Computed values

PBEsol predicts that a neutral V_Cu center in cubic CuNiSi [F-43m] (periodic cell with 24 atoms) has a DOS near E_F (about ±0.4 eV) of 0.455 states/eV per atom.
r²SCAN+rVV10 gives rhombohedral AlAsGaN [R3m] a DOS near E_F (about ±0.4 eV) of 0.119 states/eV per atom.
PBEsol gives orthorhombic BaGe5 [Imma] a DOS near E_F (about ±0.4 eV) of 0.283 states/eV per atom.
r2SCAN gives Pt substituting for Ag (site 2 of 2) in 4H-Ag [P63/mmc] (6.25% Pt) (remark: doubtful) a DOS near E_F (about ±0.4 eV) of 0.281 states/eV per atom.